Computed values

Mn2AgAl (Fm-3m) / r2SCAN meta-GGA / shear modulus: 35 GPa / Young's modulus: 93 GPa
ScGaO (Pc) / r2SCAN meta-GGA / magnetic moment: 0.00 μB/atom
GaTi2SbO8 (P2/m) / r²SCANh / formation energy: -2.58 eV/atom
Ba2YGaTe5 (Cmc2_1) / G₀W₀@r²SCAN / calculated excess of the least direct gap over the band gap by G0W0, before the exciton: 0.00 eV
Ag2Cd5SnO8 (I4/mmm), (001) surface / r2SCAN meta-GGA / surface energy: 0.28 J/m2
YNiTiS5 (Cm) / r²SCAN+rVV10 / volume: 19.4 Å³/atom
AuAlSi2 (P4/nmm) / r2SCAN meta-GGA / formation energy: 0.08 eV/atom
Co3In2P4 (P-4m2) / r²SCAN+rVV10 / formation energy: -0.13 eV/atom